Calculations on the point defect Si_{Ni}⁰ in La₂NiCuSi₄ (No. 38) (32-atom cell, from the pure elements) with MACE-MPA-0 (machine-learned potential) yield a formation energy of 1.31 eV. Calculations on the point defect V_{Ni}⁰ (next to 12 Ni) in PdNi₇ (No. 225) (32-atom cell, Ni-rich) with PET-OMat-S (machine-learned potential) yield a formation energy of 1.63 eV. Calculations on the point defect V_{Zn}⁰ (3-fold site) in MgScZn₃ (No. 11) (40-atom cell, from the pure elements) with HSE06 (remark: doubtful: it includes the strain energy of another functional's geometry) yield a formation energy of 1.74 eV. With AM05, we obtain for the point defect Naᵢ⁰ in Na₂AgSbBr₆ (No. 146) (30-atom cell, from the pure elements) (remark: doubtful: it includes the strain energy of another functional's geometry) a formation energy of -0.81 eV. Calculations on a neutral Ge vacancy (4-fold site) in Ca2CuZn4Ge3 (P-4m2) (30-atom cell, from the pure elements) with r2SCAN yield a formation energy of 1.35 eV. Calculations on the point defect V_{Te}⁰ (next to 2 Ga) in BiSb₂GaTe₆ (No. 1) (30-atom cell, from the pure elements) with r²SCAN+rVV10 (remark: doubtful: it includes the strain energy of another functional's geometry) yield a formation energy of 1.14 eV. With r2SCAN, we obtain for the point defect V_{P}⁰ (4-fold site) in BaCu₂P₂ (No. 129) (30-atom cell, from the pure elements) a formation energy of 0.33 eV. With PBEsol, we obtain for the point defect Pd_{Te}⁰ in MgPd₅Te (No. 123) (28-atom cell, from the pure elements) a formation energy of 2.83 eV.